First-principles data

| Crystal | Symmetry | Case | Functional | Remark | Result |
|---|---|---|---|---|---|
| beta-cristobalite SiO2 | I-42d | +4.5% biaxial strain in the (100) plane, other dimensions held | DFT-r2SCAN | - | energy relative to the unstrained cell 20.11 meV/atom; mean in-plane stress, positive in tension 5.058 GPa |
| indium bismuth antimonide In4BiSb3 | P-43m, cubic | under uniaxial strain of +1.6% in the [001] direction | vdW-DF2 | - | energy relative to the unstrained cell 0.667 meV/atom; uniaxial stress, positive in tension 0.375 GPa |
| famatinite Cu3SbS4 | I-42m | -1% uniaxial strain along [100] | DFT-HSE06 | - | energy relative to the unstrained cell 0.307 meV/atom; uniaxial stress, positive in tension -0.498 GPa |
| rock-salt TaC | Fm-3m | -1.6% biaxial strain in the (110) plane | DFT-r2SCAN | doubtful | energy relative to the unstrained cell 12.01 meV/atom |
| Li2O (lithia) | Pnma, orthorhombic | (001) in-plane biaxial strain of +1.2% | PET-OMAD-S (machine-learned potential) | - | energy relative to the unstrained cell 1.184 meV/atom; mean in-plane stress, positive in tension 2.033 GPa |
| Ca2SrBaP2O | I4mm, tetragonal | under uniaxial strain of +0.5% in the [001] direction | MACE-MPA-0 (machine-learned potential) | - | energy relative to the unstrained cell 0.177 meV/atom; uniaxial stress, positive in tension 0.454 GPa |
| Rb3BAs2 | C2/c, monoclinic | under +1.8% shear between [001] and [010] | DFT (LDA) | - | energy relative to the unstrained cell 0.268 meV/atom; shear stress 0.150 GPa |
| B20 nickel monosilicide | - | under uniaxial strain of -2.4% in the [111] direction | PET-OMat-S (machine-learned potential) | - | energy relative to the unstrained cell 2.919 meV/atom; uniaxial stress, positive in tension -3.441 GPa |
| In4Al2P3Sb3 | P3m1 | -1.6% uniaxial strain along [11-20] | DFT-PBEsol | - | energy relative to the unstrained cell 1.461 meV/atom; uniaxial stress, positive in tension -1.151 GPa |
| rock-salt PbSe | Fm-3m | -2.4% uniaxial strain along [111] | DFT (LDA) | - | energy relative to the unstrained cell 2.475 meV/atom; uniaxial stress, positive in tension -1.144 GPa |
| zinc-blende indium(III) phosphide | F-43m, cubic | (110) in-plane biaxial strain of -1% | Vashishta (force field) | - | energy relative to the unstrained cell 1.949 meV/atom; mean in-plane stress, positive in tension -1.239 GPa |
| CO2 (carbon dioxide) | C2, monoclinic | (001) in-plane biaxial strain of -3% | DFT-r2SCAN | - | energy relative to the unstrained cell 16.20 meV/atom; mean in-plane stress, positive in tension -9.727 GPa |